Calculations on a top Sc atom (originally bonded to 5 F) carrying 3 HCOO (the surface has 3 F fewer) on fivefold site of ScF3(100) (in-plane supercell area: 1.62 nm2) with r²SCAN+rVV10 (remark: a state may be metastable) yield an atoms-in-molecules (AIM) Bader charge of Sc of 2.25 e, a total net charge on the ligands (Bader) of -2.15 e, a displacement of the Sc atom toward the vacuum of 0.12 Å, a minimum Sc-surface bond length of 1.98 Å and a no. of Sc-surface bonds left of 3.

Calculations on a Sc-for-Hf substitution in monoclinic HfO2 with r²SCAN yield a QTAIM charge of the Sc atom with the defect in the +1 charge state of 2.12 e and a QTAIM charge of the Sc atom with the defect in the -1 charge state of 2.12 e.